Calculated properties

Crystal & Symmetry & Theory & Remark & TiPdSn–ZrPdSn mixing energy (F-43m endmembers as reference) [meV atom⁻¹] \\
\hline
ordered Zr$_{0.5}$Ti$_{0.5}$PdSn & P-4m2, No. 115 & RPBE & doubtful: it includes the strain energy of another functional's geometry & 10.58 \\